When a NH-decorated O vacancy near the interface of amorphous SiO2 on a β-Ga2O3(-201) substrate (β-Ga2O3, 1.0 Å from interface 1) is calculated with HSE06 (remark: one site in one model; not checked against measurements), the BE relative to a free NH radical (positive = bound), charge state 0 initial and final is 5.60 eV, the binding energy (positive if bound) relative to a free NH radical (Fermi level at mid-gap of β-Ga2O3) is 4.88 eV and the binding energy (positive if bound) relative to a free NH radical (Fermi level at the CBM of β-Ga2O3) is 5.60 eV.